First-principles data

| Formula | Symmetry | Method | Remark | ΔH_mix relative to Sc4RuZn (P4/mmm) and Sc4RuCu (P4/mmm) [meV atom⁻¹] |
|---|---|---|---|---|
| tetragonal Sc8Ru2ZnCu | No. 139 | LDA | doubtful: it includes the strain energy of another functional's geometry | 6.923 |